Computed values

| formula | system | theory | remark | quadrupole coupling C_Q of ⁶⁷Zn [MHz] | field-gradient asymmetry η |
|---|---|---|---|---|---|
| amorphous InGaZnO4 | Zn atom (bonded to 4 O; 2.55 Å from the defect) at an O vacancy holding one H (charge -1; as H on metal; the missing O was bonded to 1 In, 1 Ga and 1 Zn; nearest metals In at 1.6 Å, Ga at 1.7 Å, Zn at 2.5 Å, Zn at 2.7 Å and Ga at 3.7 Å) | DFT-r2SCAN | such values missed their lab check; a learned potential made the glass; metals trap two of the electrons, and in HSE06 such forms are almost never as stable as charge +1 | 34.5 | 0.83 |